First-principles data

Crystal  Symmetry  System  Method  Remark  Result
Hf2Zr2MoC5  R3m  neutral Mo-on-Zr antisite (site 2 of 2), 30-atom cell  HSEsol  -  density of states within about 0.4 eV of the Fermi level 0.207 states/eV per atom
CaGa4O7  C2/c  Ru substituting for Ga (site 2 of 2), 1 in 16  BEEF-vdW  -  computed gap between filled and empty levels 0.650 eV
Nb6PtAl  Pm-3  Si_Al, on 1 of 4 sublattice sites  PBEsol  -  substitution energy -0.71 eV
ScSbSe2Te  Cm  two-dimensional crystal, 1 monolayer  r2SCAN+rVV10  -  cleavage energy 0.29 J/m2
ScZr2InN  P4/mmm  neutral V_In, 30 atoms per supercell, pure elements as reference  MACE-MPA-0 (machine-learned potential)  -  formation energy 3.32 eV
Rh2CoSb  I4/mmm  -  PET-OMat-S (machine-learned potential)  -  volume 14.7 Å³/atom
PtSSe  R-3m  two-dimensional crystal, thickness of 2 layers  r2SCAN+D3(BJ)  -  electron affinity 5.07 eV
TiSnS2Se2  Imm2  (110) facet, 10.2 Å thick  r2SCAN  -  computed band gap 0.69 eV
In4AlN5  Cm  (010) surface, 5.1 Å film  HISS  -  computed smallest direct gap 1.955 eV
TaW2Mo  Fm-3m  neutral V_Mo, supercell of 32 atoms  r2SCAN  -  density of states within about 0.4 eV of the Fermi level 0.564 states/eV per atom
Zr2GaC  R3m  Ge_Ga, on 1 of 7 sublattice sites  vdW-DF2  doubtful: it includes the strain energy of another functional's geometry  substitution energy -0.23 eV
In5Al3P7Sb  Pm  -  HSE06  -  computed widest gap near the Fermi level 1.448 eV; computed gap between filled and empty levels 1.448 eV